According to r2SCAN ΔSCF on r2SCAN+rVV10 geometries, a surface O atom (bonded to 2 Si, and to Hf of the adsorbate; 2.4 Å below the adsorbate-free surface's top heavy atom) beside intact adsorbed Hf(OMe)4 on non-crystalline SiO2 carrying 4.1 Si-CH3 terminations per nm² of surface (surface concentration Γ = 0.69 nm⁻²) (remark: its lab check passed, but had no case like this; one small patch, and a learned potential made the glass) has an O 1s BE (vs. E_vac of the adsorbate-free surface, one-point calibration to experiment) of 537.23 eV, an O 1s core-level shift with respect to the substrate line of -0.11 eV, an O 1s core-level shift excluding final-state screening, relative to the same line of the substrate of 0.28 eV and a final-state component of the O 1s CLS (referenced to the substrate line) of -0.39 eV.